Simulation summary

cobalt monosilicide (space group P2$_{1}$3, cubic), Si-site Cu / r²SCAN + defect scattering theory (remark: not checked against measurements; only the initial slope, as a whole at.% may add far less; may not be converged with the cell's size; its electronic state is unsure) / residual resistivity in the dilute limit: 395 μΩ cm per at.%
otherwise H-covered 4H-SiC(000-1), reaction SiHCl3(g) → SiCl3* + H* (dissociative adsorption) at two neighbouring top atoms (bare C and bare C), 0.98 nm² supercell / transition-state theory on HSE06-D3(BJ)//r²SCAN+rVV10 (remark: r2SCAN+rVV10 missed its lab check on barriers; a barrierless path may exist; a spin crossing wasn't calculated) / log10 of the rate of crossing the barrier in s⁻¹ (from the gas at 1 Torr, per free site, 1100 °C): 4.3 / log10 of the rate of crossing the barrier in s⁻¹ (from the gas at 1 Torr, per free site, 1350 °C): 4.1 / log10 of the rate of crossing the barrier in s⁻¹ (from the gas at 1 Torr, per free site, 1600 °C): 4.0
tantalum mononitride (space group P-6m2, hexagonal), Mo interstitial migration / r2SCAN meta-GGA / Bader charge of Mo (in the lowest state): 0.45 e / magnetic moment of Mo (in the lowest state): 0.0 μB / relaxation volume (in the lowest state): 29.0 Å³ / shortest Mo-N distance (in the lowest state): 2.00 Å / shortest Mo-Ta distance (in the lowest state): 2.23 Å
amorphous In-Ga oxide (In:Ga = 1:1), O atom (bonded to 1 In and 2 Ga; to 3 Ga without the defect; 1.90 Å from the defect) at an O vacancy (charge +2; the missing O was bonded to 2 In and 1 Ga; nearest metals In at 2.1 Å, In at 2.4 Å, Ga at 2.6 Å, Ga at 3.6 Å and In at 3.7 Å) / r2SCAN meta-GGA (remark: not checked against measurements; a learned potential made the glass; includes a lasting rearrangement of the glass; without the cell's charged background, about 0.2 eV higher per unit of positive charge; with the core hole its sign may differ) / initial-state O 1s binding-energy shift (relative to its element's mean in the defect-free film): -0.04 eV / initial-state O 1s binding-energy shift (relative to the same atom without the defect): -0.19 eV
one N atom on free-standing pristine monolayer h-BN / r²SCAN+rVV10 (remark: bonds of the sheet break open; the atom probably desorbs more easily than it passes; changing places with one of the sheet's atoms may be far easier; changing places with one of the sheet's atoms is probably far easier) / zero-point correction to the barrier to pass through the sheet from where it lands: 0.01 eV
NiCp(NO) adsorbed on Al/Ni-terminated NiAl(110) / rev-vdW-DF2 / shortest bond from adsorbate Ni to surface Ni: 2.44 Å / shortest bond from adsorbate Ni to surface Al: 2.52 Å / shortest bond from adsorbate N to surface Ni: 1.88 Å / shortest bond from adsorbate N to surface Al: 1.89 Å / shortest bond from adsorbate O to surface Al: 1.84 Å / longest Ni-C bond length within the adsorbate: 2.17 Å
Si$_{3}$Ge:Bi (P-4m2, [Bi] = 2.5×10²⁰ cm⁻³, 0.694% of Si sites), ordered alloy, periodic array of neutral dopants, site beside 2 Si and 2 Ge, at the undoped r2SCAN lattice, site symmetry mm2, no spin-orbit coupling / r2SCAN meta-GGA (remark: not checked against measurements; another form is close in energy, and other methods may prefer it; the sampled k-points may miss some valleys) / Fermi level above the conduction band edge (undoped host with as many electrons in jellium): 0.252 eV
a-InGaZnO (In:Ga:Zn = 2:1:3) with one O atom replaced by N, O site with Ga–O = 1.87 Å and Zn–O = 1.97, 2.02, 2.20 Å before defect formation, E$_{F}$ = E$_{CBM}$, chemical potentials from ½N$_{2}$ and ½O$_{2}$ / DD-PBE0 (remark: a learned potential made the glass; not checked against measurements, and a related check on crystals missed; a single hole may be bound too weakly; one site in one model) / formation energy (charge 0): 4.84 eV
(101)-oriented alpha-cristobalite SiO$_{2}$ with a surface concentration of 4.9 NH$_{2}$/nm2, reaction N-H* + SiH3(NiPr2) → N-SiH3* + HNiPr2 (first ligand exchange), cell area 1.63 nm² / RPBE//r²SCAN+rVV10 (remark: not checked against measurements; the surface is metastable, as it has a lower form) / adsorption energy before reaction (negative if bound): 0.49 eV / reaction energy (from the separated reactants to the separated products): -0.30 eV / reaction energy (from the separated reactants to the adsorbed products, before desorption): 0.31 eV / desorption energy of the gaseous product: -0.61 eV
reaction Ir(Me-amd)(CO)2* + H* → Ir(CO)2* + HMe-amd* on Si-terminated IrSi(011) (axes b < a < c), HMe-amd: N,N'-dimethylacetamidine, Me-amd: N,N'-dimethylacetamidinate / r²SCAN+rVV10//rev-vdW-DF2 (remark: the same calculation in rev-vdW-DF2 missed its lab check) / activation barrier from the separately adsorbed reactants: 0.54 eV
COS adsorbed on hydroxylated monoclinic HfO2(-111), with 2.3 terminal OH and 2.3 bridging OH per nm², coverage 0.76 per nm², intact / ωB97M-V//r²SCAN+rVV10 (remark: not checked against measurements; at best metastable, as a reacted form is lower in r2SCAN+rVV10) / adsorption energy (negative if bound): -0.83 eV
amorphous 1:1:2 indium-gallium-zinc oxide, In atom (with a share of the trapped electrons; neighbours O at 2.16, 2.19 and 2.20 Å; nearest metal Zn at 2.75 Å; 3.31 Å from the defect) at interstitial H (charge -1; as a hydroxyl; nearest metals Zn at 2.4 Å, Zn at 2.5 Å, Zn at 2.6 Å, In at 2.8 Å and Zn at 3.1 Å) / HSE06 on r²SCAN geometries (remark: such values missed their lab check, which had only other elements; a learned potential made the glass; it may ionize in a larger cell; metals trap two of the electrons, and in HSE06 such forms are almost never as stable as charge +1) / quadrupole coupling C_Q of ¹¹⁵In: -248 MHz / field-gradient asymmetry η: 0.82
O-vacancy defect in a-In-Ga-Zn-O of metal composition In:Ga:Zn = 2:3:1 (atomic), sample #4, 174 atoms / HSE06 + transition-state theory with r²SCAN prefactors (remark: a learned potential made the glass; not checked against measurements; corrected for the glass's own relaxation) / activation energy of the defect's diffusivity (charge +2, 100 to 400 °C): 1.21 eV / log10 of the diffusivity's Arrhenius prefactor in cm²/s (charge +2, 100 to 400 °C): -0.8
isolated system of one neutral fluorine atom and one neutral cobalt atom, lowest-lying state found, unrestricted orbitals / scalar-relativistic ωB97M-V (remark: unlike r2SCAN's) / net number of unpaired spins (0.2 Å apart): 0.00
*CH$_{3}$C → *CH$_{2}$C + *H on the Al/Sc-terminated Al$_{3}$Sc(111) facet / harmonic transition-state theory on RPBE//rev-vdW-DF2 / log10 of the forward rate constant in s⁻¹ (200 °C): 7.0 / log10 of the forward rate constant in s⁻¹ (300 °C): 8.1 / log10 of the forward rate constant in s⁻¹ (400 °C): 8.9 / log10 of the backward rate constant in s⁻¹ (300 °C, per site at unit coverages): 6.3
gas-phase dissociation Sn(nBu)Cl3 → Sn(nBu)Cl2 + Cl / B2GP-PLYP-D3(BJ)//ωB97X-D3(BJ) (remark: not checked against measurements) / bond dissociation energy at 0 K: 3.73 eV
gas-phase reaction WO2F2 → WO2F + F / ωB97M(2)//PBE0-D3(BJ) / reaction enthalpy at 298 K: 579.2 kJ/mol
ZrCp(NMe2)3 adsorbed on bare CoSi2(111), ending in a Si-Co-Si trilayer, intact molecule, surface coverage 0.91 nm^-2 / vdW-DF2 / shortest bond from adsorbate N to surface Si: 1.92 Å
the gas-phase dissociative electron attachment e⁻ + InF → In⁻ + F / PBE0-D3(BJ)//ωB97X-D3(BJ) (remark: not checked against measurements; an atom's spin-orbit lowering may be too small) / thermochemical threshold energy at 0 K: 4.85 eV
the gas-phase dissociative ionization e⁻ + AlMe2(dmp) → AlMe(dmp) + CH3⁺ + 2 e⁻, dmp: 3-dimethylaminopropyl / r²SCAN-D4//ωB97X-D3(BJ) (remark: not checked against measurements) / thermochemical threshold energy at 0 K: 13.51 eV
erbium-doped wurtzite GaN (50% of cation sites), 0 GPa, Ga$_{24}$Er$_{24}$N$_{48}$ quasirandom supercell, single configuration, one polar domain / HSE06 hybrid DFT (remark: not checked against measurements) / piezoelectric constant e33: 2.36 C/m² / piezoelectric constant e31: -0.58 C/m² / piezoelectric constant e15: -0.20 C/m² / piezoelectric constant e31,f of a clamped film: -2.21 C/m²
Cu$_{2}$O(100) model of the Cu native oxide, with 5.6 bridging OH sites per nm², reaction Hf(NMe2)4 → Hf(NMe2)3* + NMe2* (Hf(NMe2)4 = tetrakis(dimethylamido)hafnium) at a full inhibitor layer of 3-hexyne (bound by hexyne + H* → C6H11*; 2.8 per nm²), surface cell area 1.43 nm² / r²SCAN+rVV10 (remark: an unconfirmed saddle) / Bader charge of the reacting Cu atom at the transition state: 0.75 e / Bader charge of the reacting O atom at the transition state: -1.17 e / Bader charge of the reacting Hf atom at the transition state: 2.43 e / Bader charge of the reacting N atom at the transition state: -1.24 e
BN (space group F-43m), interstitial N, charge +1, spin 1, about D2d symmetry, nucleus: B with 4 N at 1.55 to 1.59 Å, 2.87 Å from the atom with the most spin, mean of 8 alike / r²SCAN on HSE06 geometries / quadrupole coupling eQVzz/h of ¹¹B: -0.29 MHz / net spin on the atom (in its Voronoi cell): 0.000 electrons
α-As2Te3 (space group C2/m), interstitial Zn / HSE06 hybrid DFT (remark: a lower state may be missing; this method missed its lab check) / highest stable charge: 2 e / lowest stable charge: 0.00 e